{"compound": "monoclinic Cu5 Ga6 Sc1 Si1", "space_group": "Cm", "system": "closely spaced impurity pair", "method": "HSE", "D(E) averaged from about 0.4 eV below to about 0.4 eV above E_F [states/eV per atom]": 0.213}
{"compound": "tetragonal Ge1 Rh1 Zr4", "space_group": "I422", "system": "Sb at the Ge position (SbGe), site fraction 1/4", "method": "HSE", "D(E) averaged from about 0.4 eV below to about 0.4 eV above E_F [states/eV per atom]": 0.751}
{"compound": "cubic Ag1 Co4 Mn1 Te8", "space_group": "F-43m", "method": "r²SCAN", "D(E) averaged from about 0.4 eV below to about 0.4 eV above E_F [states/eV per atom]": 0.299, "degree of spin polarisation around E_F [%]": 16.54, "maximum spin magnetic moment on a single atom [μB]": 4.052}
{"compound": "cubic Bi1 Sb1 Zr6", "space_group": "Pm-3", "system": "neutral Bi on the Sb site (BiSb), calculated in a cell of 32 atoms", "method": "MVS", "D(E) averaged from about 0.4 eV below to about 0.4 eV above E_F [states/eV per atom]": 1.225}
{"compound": "hexagonal La6 Mg2 Pt1", "space_group": "P-62m", "method": "r2SCAN+SOC", "D(E) averaged from about 0.4 eV below to about 0.4 eV above E_F [states/eV per atom]": 1.080}
{"compound": "tetragonal As3 Au1 La2 Rh4", "space_group": "P-4m2", "system": "neutral La on the Rh site (LaRh) (site 2 of 3), calculated in a cell of 30 atoms", "method": "HISS", "remark": "doubtful: the average over energy may be far from the value at the Fermi level itself, and can even change the other way", "D(E) averaged from about 0.4 eV below to about 0.4 eV above E_F [states/eV per atom]": 0.334}
{"compound": "Sr2CaRuO6", "space_group": "P21/c", "method": "GGA-PBEsol", "D(E) averaged from about 0.4 eV below to about 0.4 eV above E_F [states/eV per atom]": 0.391, "degree of spin polarisation around E_F [%]": 67.60, "maximum spin magnetic moment on a single atom [μB]": 1.071}
{"compound": "hexagonal Cr6 P4 Ti1", "space_group": "P-6m2", "method": "DFT-LDA", "D(E) averaged from about 0.4 eV below to about 0.4 eV above E_F [states/eV per atom]": 1.040}
{"compound": "hexagonal O1 Pb3 Zr5", "space_group": "P6_3/mcm", "system": "neutral missing Pb atom (VPb), calculated in a cell of 36 atoms", "method": "DFT-LDA", "D(E) averaged from about 0.4 eV below to about 0.4 eV above E_F [states/eV per atom]": 0.647}
{"compound": "Ta2TiO6", "space_group": "P42/mnm", "system": "neutral Ta vacancy, 36-atom cell", "method": "vdW-DF-cx+U", "D(E) averaged from about 0.4 eV below to about 0.4 eV above E_F [states/eV per atom]": 0.101, "degree of spin polarisation around E_F [%]": 21.85, "net magnetic moment of the simulation cell (spin only) [μB]": 3.037, "maximum spin magnetic moment on a single atom [μB]": 0.910}
{"compound": "hexagonal Ca1 N4 Zr3", "space_group": "P6_3/mmc", "system": "neutral missing Ca atom (VCa), calculated in a cell of 48 atoms", "method": "GGA-PBEsol", "D(E) averaged from about 0.4 eV below to about 0.4 eV above E_F [states/eV per atom]": 0.223}
{"compound": "monoclinic C1 Ge5 Si2", "space_group": "Cm", "system": "neutral missing Ge atom (VGe) (site 2 of 5), calculated in a cell of 32 atoms", "method": "GGA-PBEsol", "D(E) averaged from about 0.4 eV below to about 0.4 eV above E_F [states/eV per atom]": 0.193}